Q: What does r2SCAN give for TiN (Fm-3m) (in hydrostatic tension) (remark: run without spin, though a magnetic state lies lower at the highest stress)?
A: The stored elastic energy at 0.8% mean normal strain is 5.1 meV/atom, the stored elastic energy at 2% mean normal strain is 30.0 meV/atom and the stored elastic energy at 4% mean normal strain is 111.8 meV/atom.

Q: What does r2SCAN give for Ir (Fm3̄m) ((001)[110] shear loading, all other σ_ij = 0)?
A: The strain energy at 1.4% shear strain is 2.4 meV/atom, the strain energy at 3.5% shear strain is 15.0 meV/atom and the strain energy at 7% shear strain is 58.5 meV/atom.

Q: What does r2SCAN give for BaTiO3 (P4mm) (tetragonal perovskite structure, in tension along [001], other stresses relaxed) (remark: in r2SCAN the structure is unstable, or nearly so, even before it's strained)?
A: The elastic strain energy per atom under a tensile strain of 9.4% is 17.5 meV/atom, the elastic strain energy per atom under a tensile strain of 10% is 19.2 meV/atom, the elastic strain energy per atom under a tensile strain of 10.6% is 21.0 meV/atom, the elastic strain energy per atom under a tensile strain of 11.2% is 22.8 meV/atom and the elastic strain energy per atom under a tensile strain of 11.9% is 24.6 meV/atom.

Task: estimate the r2SCAN result for Cu (Fm3̄m) (stretched equally in all directions within (110), thickness unconstrained).
Answer: strain energy E_s at biaxial strain ε = 0.8% 1.3 meV/atom, strain energy E_s at biaxial strain ε = 2% 7.8 meV/atom, strain energy E_s at biaxial strain ε = 4% 30.1 meV/atom and strain energy E_s at biaxial strain ε = 6% 64.9 meV/atom

Task: estimate the r2SCAN result for an ordered alloy formed by replacing 1 out of every 16 C atoms with Ga in C (Fd3̄m) (C₁₅Ga (F4̄3m), uncharged cell, pure shear stress on (111) along [112̄], other stresses zero).
Answer: strain energy at 1.4% shear strain 1.0 meV/atom, strain energy at 3.5% shear strain 6.5 meV/atom, strain energy at 7% shear strain 26.8 meV/atom, strain energy at 10.5% shear strain 61.2 meV/atom, strain energy at 14% shear strain 108.9 meV/atom and strain energy at 17.5% shear strain 168.4 meV/atom

Task: estimate the r2SCAN result for Ta (Im3̄m) (under uniaxial compression along [111], all other stress components relaxed) (remark: past the first instability in r2SCAN).
Answer: E_strain at 10% compressive strain 112.7 meV/atom, E_strain at 12% compressive strain 179.4 meV/atom, E_strain at 14% compressive strain 276.1 meV/atom, E_strain at 16% compressive strain 411.2 meV/atom, E_strain at 18% compressive strain 594.4 meV/atom and E_strain at 20% compressive strain 838.6 meV/atom

Q: What does r2SCAN give for CdTe (F4̄3m) (under [100] uniaxial tensile stress) (remark: past the first instability in r2SCAN)?
A: The elastic strain energy per atom under a tensile strain of 32.5% is 340.9 meV/atom, the elastic strain energy per atom under a tensile strain of 35% is 394.3 meV/atom, the elastic strain energy per atom under a tensile strain of 37.5% is 450.2 meV/atom, the elastic strain energy per atom under a tensile strain of 40% is 507.9 meV/atom, the elastic strain energy per atom under a tensile strain of 42.5% is 566.3 meV/atom and the elastic strain energy per atom under a tensile strain of 45% is 623.8 meV/atom.

Task: estimate the r2SCAN result for an ordered alloy formed by replacing 1 out of every 8 Si atoms with Ge in Si (Fd3̄m) (electrically neutral P4̄3m cell of Si₇Ge, tensile test along [111], fully relaxed apart from the imposed strain).
Answer: elastic strain energy per atom under a tensile strain of 15% 218.5 meV/atom, elastic strain energy per atom under a tensile strain of 17.5% 281.1 meV/atom, elastic strain energy per atom under a tensile strain of 18.8% 314.2 meV/atom, elastic strain energy per atom under a tensile strain of 20% 344.4 meV/atom, elastic strain energy per atom under a tensile strain of 21.2% 375.6 meV/atom and elastic strain energy per atom under a tensile strain of 22.5% 406.1 meV/atom